crystal; symmetry; functional; remark; result
ordered K0.5Li1.5S; R-3m; MACE-MPA-0 (machine-learned potential); without LO-TO splitting; highest Γ-point phonon frequency 432 cm^-1
V11Ir; Immm; PET-OMat-S (machine-learned potential); -; ΔEf -0.19 eV/atom